First-principles data

[SevenNet-l3i5 (machine-learned potential)] Y₄IrIn (space group F4̄3m, No. 216), Ru-for-Ir substitution (RuIr), 1 in 4: energy of substitution = 1.2 eV